{"compound": "gaseous WF", "system": "name: tungsten monofluoride", "method": "ωB97M-V//ωB97X-D3(BJ)", "remark": "not checked against measurements; includes a large, rough spin-orbit shift", "vertical ionization energy [eV]": 8.18, "adiabatic ionization potential [eV]": 7.97}
{"compound": "gaseous IrI4⁺", "system": "singlet, cation of: iridium tetraiodide", "method": "r²SCAN-D4//ωB97X-D3(BJ)", "singlet–triplet electronic energy gap (E_T − E_S) [eV]": 0.52}
{"compound": "CuAl2", "space_group": "I4/mcm", "system": "randomly placed Cu atoms on Al sites, c = 11.9/100 per lattice site, or 18% relative to Al sites only, static ions, directional average", "method": "PBEsol + Kubo-Greenwood", "remark": "not checked against measurements; over 15% unsure, as the sampled cells differ; the lattice partly rebuilt itself on relaxing; a cell changed shape, which a film might not allow", "residual (zero-temperature) resistivity [μΩ·cm]": 22.5, "specific residual resistivity of the defects ρ_0/c [μΩ cm per % of sites]": 1.9}
{"compound": "the reaction 3 MoO2Br2(g) + 5 Si2Cl6(g) + 15 H2(g) → Mo3Si(s) + 3 SiBr2(g) + 6 SiO(g) + 30 HCl(g)", "method": "ωB97M(2) with measured sublimation enthalpies and rev-vdW-DF2's formation energy of the solid", "remark": "the same calculation in ωB97M-V missed its lab check", "reaction enthalpy at 298 K [eV]": 28.61}
{"compound": "gas-phase conversion of TiF4 to Ti(SiCl3)F3 via silylation by Si2Cl6 with release of SiCl3F", "method": "PBE0-D3(BJ)//ωB97X-D3(BJ)", "remark": "not checked against measurements", "298 K reaction enthalpy [kJ/mol]": 58.0}
{"compound": "amorphous InGaZnO4 quenched at 270 K/ps", "system": "O atom (bonded to 2 In and 1 Ga at 2.01 to 2.23 Å), quenched, defect-free, sample ID 6", "method": "r²SCAN with semicore states", "remark": "such values missed their lab check; a learned potential made the glass", "oxygen-17 quadrupolar coupling C_Q [MHz]": 1.53}
{"compound": "CF2 adsorption on fluorinated monoclinic HfO2(001), bridging F coverage 7.6 nm⁻²", "system": "molecular adsorption, coverage 0.95 nm⁻²", "method": "r²SCAN+rVV10", "remark": "one of several forms of this termination; the surface is metastable, as it has a lower form; at best metastable, as a reacted form is lower in r2SCAN+rVV10", "Bader charge on the adsorbate (net, positive for electron loss) [e]": -0.04, "adsorption-induced vacuum level shift [eV]": 0.51}
{"compound": "bare InN(10-10) surface", "system": "reaction H2O(g) → OH* + H* (dissociative adsorption; OH goes to the In atom and H to the N atom) at two bonded surface atoms (bare In and bare N), 1.61 nm² supercell", "method": "RPBE//r²SCAN+rVV10", "remark": "not checked against measurements", "E_ads before reaction (negative = bound) [eV]": -0.40, "reaction energy ΔE, separated reactants → product [eV]": -1.76}
{"compound": "vacancy-compensated Ca-doped Pca2₁ ZrO2, Ca on 3.12% of cation sites and vacancies on 1.56% of O sites", "system": "(111) thin film under +2% epitaxial strain, equal biaxial, one Zr31CaO63 SQS supercell, single-domain, Cartesian 1 along the longest lattice vector of the polar cell, 3 along +P with fluorite as the zero of polarization", "method": "r²SCAN", "remark": "not checked against measurements", "elastic modulus C44 [GPa]": 71, "elastic modulus C55 [GPa]": 52, "elastic modulus C66 [GPa]": 87}
{"compound": "single layer of Ga2S3 adopting an α-In2Se3-type lattice", "system": "at -2% biaxial strain, in a form with sixfold metals and the middle anion centred (AbCaB), on the polar form's lattice", "method": "HSE06 on r²SCAN+rVV10 geometries", "remark": "not checked against measurements", "total energy referenced to the polar state [meV per 5-atom cell]": 389.40}
{"compound": "Cl atom transfer from adsorbed Al(CH3)ClF to the Al-terminated Al3Ta(110) surface, leaving Al(CH3)F*", "method": "optB88-vdW//rev-vdW-DF2", "remark": "this method puts whole depositions too far uphill", "reaction energy with each species adsorbed separately [eV]": 0.52}
{"compound": "gaseous (CH2SiCl2)2", "system": "name: 1,1,3,3-tetrachloro-1,3-disilacyclobutane", "method": "binary-encounter-Bethe (BEB) theory on Hartree-Fock orbitals with an ωB97M-V threshold", "remark": "not checked against measurements", "total EI cross section (12 eV) [Å²]": 0.233, "total EI cross section (15 eV) [Å²]": 2.02, "total EI cross section (20 eV) [Å²]": 7.19, "total EI cross section (30 eV) [Å²]": 14.5, "total EI cross section (50 eV) [Å²]": 20.5, "total EI cross section (70 eV) [Å²]": 21.6}
{"compound": "clean Si(111)-2×2 with adatoms", "system": "band of the antisymmetric deformation of SnH3 bonded to Si (2 modes per cell) at the reacting site after the step SnH4(g) → SnH3* + H* (at an adatom and the nearest rest atom (bare Si and bare Si)), 1.5 nm² surface cell", "method": "GGA-PBEsol", "remark": "not checked against measurements; the product may have lower forms", "surface-normal component of the infrared intensity per cell [km/mol]": 0.0}
{"compound": "amorphous oxide of Ga and Zn in the atomic ratio 1:1", "system": "Zn atom (bonded to 5 O; 3.71 Å from the defect) at interstitial H (charge -1; as a hydroxyl; nearest metals Ga at 2.4 Å, Ga at 2.5 Å, Zn at 2.5 Å, Ga at 2.7 Å and Ga at 2.9 Å)", "method": "HSE06 on r²SCAN geometries", "remark": "such values missed their lab check; a learned potential made the glass; metals trap two of the electrons, and in HSE06 such forms are almost never as stable as charge +1; includes a lasting rearrangement of the glass", "⁶⁷Zn quadrupole coupling C_Q (eQV_zz/h) [MHz]": 13.3}
{"compound": "gas-phase ligand-exchange reaction RuOF4 + Al(CH3)3 → RuO(CH3)F3 + Al(CH3)2F", "method": "r²SCAN-D4//ωB97X-D3(BJ)", "remark": "not checked against measurements", "298 K reaction enthalpy [kJ/mol]": -219.4}
{"compound": "CoSi2(110) slab with Co/Si termination and an OH adsorbate layer", "system": "supercell area of 1.21 nm²", "method": "r²SCAN+rVV10//rev-vdW-DF2", "remark": "not checked against measurements", "average formation energy per adsorbate at a coverage of 0.8 nm⁻², relative to gas-phase H2O and H2 [eV]": -1.12, "average formation energy per adsorbate at a coverage of 3.3 nm⁻², relative to gas-phase H2O and H2 [eV]": -1.14, "average formation energy per adsorbate at a coverage of 8.2 nm⁻², relative to gas-phase H2O and H2 [eV]": -1.09, "average formation energy per adsorbate at a coverage of 13.2 nm⁻², relative to gas-phase H2O and H2 [eV]": -1.01}
{"compound": "amorphous In-Ga-Zn oxide (In:Ga:Zn = 3:2:1)", "system": "O atom (of a hydroxyl; neighbours Ga at 2.02 Å (which has 5 O), Zn at 2.19 Å (5 O), In at 2.34 Å (4 O); H at 0.973 Å; 0.97 Å from the defect) at interstitial H (charge -1; as a hydroxyl; nearest metals Zn at 2.6 Å, Ga at 2.6 Å, In at 2.8 Å, Ga at 2.9 Å and Zn at 3.3 Å)", "method": "HSE06 on r²SCAN geometries", "remark": "such values missed their lab check; a learned potential made the glass; metals trap two of the electrons, and in HSE06 such forms are almost never as stable as charge +1; includes a lasting rearrangement of the glass", "oxygen-17 quadrupolar coupling C_Q [MHz]": -6.22, "η (EFG)": 0.16}
{"compound": "the reaction AlH(Me-amd)* → Al(Me-amd)* + H* on Al/Ir-terminated IrAl(110)", "system": "Me-amd: N,N'-dimethylacetamidinate", "method": "harmonic transition-state theory on r²SCAN+rVV10//rev-vdW-DF2", "remark": "the same calculation in rev-vdW-DF2 missed its lab check on barriers", "log10 of the reverse rate constant in s⁻¹ at 300 °C, per site at unit coverages": 11.4}
{"compound": "amorphous oxide of In and Zn in the atomic ratio 1:3", "system": "O atom (bonded to 4 In at 2.16 to 2.32 Å), quenched, defect-free, sample ID 1", "method": "LAK on r²SCAN geometries", "remark": "such values missed their lab check; a learned potential made the glass", "oxygen-17 quadrupolar coupling C_Q [MHz]": -2.07}
{"compound": "the gas-phase oxidative addition Rh(acac) + CH3OH → RhH(CH3O)(acac)", "system": "acac: acetylacetonate", "method": "PW6B95-D3(BJ)//ωB97X-D3(BJ)", "remark": "the same calculation in ωB97M-V missed its lab check on activation energies; a ground state's spin is unsure", "enthalpic barrier at 298 K from infinitely separated reactants along the triplet reaction path [kJ/mol]": 46.7}
{"compound": "gaseous NbBr3", "system": "10 Pa diluted in 100 Pa N2", "method": "unimolecular rate theory on CCSD(T)//PBE0-D3(BJ)", "remark": "the same calculation in ωB97M-V missed its lab check on main-group rates", "common logarithm of the upper bound to the total one-step unimolecular thermal decomposition rate in s⁻¹ at 100 °C": -34.5, "common logarithm of the upper bound to the total one-step unimolecular thermal decomposition rate in s⁻¹ at 200 °C": -24.6, "common logarithm of the upper bound to the total one-step unimolecular thermal decomposition rate in s⁻¹ at 300 °C": -18.2, "common logarithm of the upper bound to the total one-step unimolecular thermal decomposition rate in s⁻¹ at 400 °C": -13.8}
{"compound": "gas-phase dissociative ionization e⁻ + GeMeCl3 → GeCl3 + CH3⁺ + 2 e⁻", "method": "r²SCAN-D4//ωB97X-D3(BJ)", "remark": "not checked against measurements", "thermodynamic threshold (T = 0 K) [eV]": 13.21}
{"compound": "(10-10) surface of AlN with one NH2 group bound to each outermost aluminum atom and one hydrogen atom to each outermost nitrogen atom", "system": "surface N atom (bonded to 2 H and Al, and to Al of the adsorbate; donating 2 H bonds to N; level with the adsorbate-free surface's top heavy atom) beside the adsorbed product of the step N-H* + AlMe2(OiPr) → N-AlMe(OiPr)* + CH4, θ = 1.08 nm⁻²", "method": "r²SCAN on r²SCAN+rVV10 geometries", "remark": "the product may have lower forms", "Q_Bader of N (ground state) [e]": -1.74, "final-state Bader charge of N, including the core-hole charge [e]": -1.51}
{"compound": "RhAl", "space_group": "Pm-3m", "system": "free-standing 1.05 nm thick (110) film, thickness: 5 atomic layers, top-side adsorbate: ordered F at 8 atoms/nm², temperature: 300 K, transport direction: [1-10]", "method": "RPBE on rescaled r²SCAN geometries", "remark": "not checked against measurements", "ballistic-limit G/W (chemical potential shift Δμ = -0.2 eV) [G₀/nm]": 5.66, "ballistic-limit G/W (chemical potential shift Δμ = -0.1 eV) [G₀/nm]": 5.62, "ballistic-limit G/W (chemical potential shift Δμ = +0.1 eV) [G₀/nm]": 4.58, "ballistic-limit G/W (chemical potential shift Δμ = +0.2 eV) [G₀/nm]": 4.60}
{"compound": "rock-salt LuS", "space_group": "Fm-3m", "system": "r²SCAN geometry", "method": "r²SCAN", "ballistic conductance per unit area across the (001) plane [×10¹⁵ S/m²]": 0.741, "ballistic conductance per unit area across the (110) plane [×10¹⁵ S/m²]": 0.816, "ballistic conductance per unit area across the (111) plane [×10¹⁵ S/m²]": 0.843}
{"compound": "gas-phase reaction SnH3(OEt) → SnH2 + EtOH", "method": "transition-state theory on ωB97M(2)//PBE0-D3(BJ)", "remark": "not checked against measurements", "log10 k_uni (s⁻¹) in the high-pressure limit at 200 °C": -8.7, "log10 k_uni (s⁻¹) in the high-pressure limit at 300 °C": -4.8, "log10 k_uni (s⁻¹) in the high-pressure limit at 400 °C": -2.0}
{"compound": "vacancy-compensated Ba-doped Pca2₁ HfO2, Ba on 3.12% of cation sites and vacancies on 1.56% of O sites", "system": "uniform switching with polar-spacer interchange, (111) film, ε_biax = -1%, one quasirandom Hf31BaO63 cell", "method": "LDA", "remark": "not checked against measurements; the saddle didn't fully converge", "transition-state energy for polarization switching, relative to the initial polar state [meV per formula unit]": 81.4}
{"compound": "interstitially incorporated Pt in amorphous Ta36Si14N50", "system": "seeded in the largest open-volume sites and relaxed, site-averaged", "method": "r²SCAN", "remark": "this method missed its lab check; a learned potential made the glass; the glass settled further at some sites; single hops understate the barrier to diffusion", "lowest single-hop migration barrier [eV]": 1.25, "solution energy at the easiest hop's saddle against bulk Pt [eV]": 1.45}
{"compound": "transition state of the gas-phase reaction MoO2Br2 + Si(OH)2(OSiH3)2 → MoO2(OSi(OH)(OSiH3)2)Br + HBr", "system": "singlet path; second reactant: a molecular model of a geminal silanol; surface modeled: silica", "method": "ωB97X-D3(BJ)", "remark": "another of the model's groups binds in the highest saddle, which may lie too low", "d(Mo–Br) of the breaking bond [angstrom]": 2.88, "MBO of the breaking Mo–Br bond": 0.48, "d(H–O) of the breaking bond [angstrom]": 1.40, "MBO of the breaking H–O bond": 0.20, "interatomic distance R(Mo-O) of the incipient bond [angstrom]": 1.98, "Mayer bond order of the forming Mo-O bond": 0.62}
{"compound": "TiSi2", "space_group": "Fddd", "system": "fluorine at the silicon position, a < b < c", "method": "RPBE", "remark": "not checked against measurements", "relative formation energy of F (most stable site = 0) under extreme Ti-rich conditions, at which a native defect forms at no energy cost [eV]": 0.00, "relative formation energy of F (most stable site = 0) under extreme Si-rich conditions, at which a native defect forms at no energy cost [eV]": 1.70, "relative formation energy of F (most stable site = 0) at chemical potentials midway between the two limits [eV]": 0.00}
{"compound": "formation of adsorbed 1,3-cyclohexadiene and H* from cyclo[CH2CH2CH2CHCHCH]* on Ir(211)", "system": "chd: 1,3-cyclohexadiene", "method": "harmonic transition-state theory on r²SCAN+rVV10//rev-vdW-DF2", "remark": "the same calculation in rev-vdW-DF2 missed its lab check on barriers", "log10 k_fwd (s⁻¹) at 200 °C": 10.1, "log10 k_fwd (s⁻¹) at 300 °C": 10.6, "log10 k_fwd (s⁻¹) at 400 °C": 10.9, "log10 of the reverse rate constant in s⁻¹ at 300 °C, per site at unit coverages": 3.6}
{"compound": "SiCl3OCH(CH2N(CH3)2)(CH3)_ad → dmap_ad + SiCl3_ad at the (111) surface of NiSi2 (Si-terminated)", "system": "dmap: 1-dimethylamino-2-propoxide", "method": "optB88-vdW//rev-vdW-DF2", "remark": "not checked against measurements", "reaction energy with each species adsorbed separately [eV]": -0.71}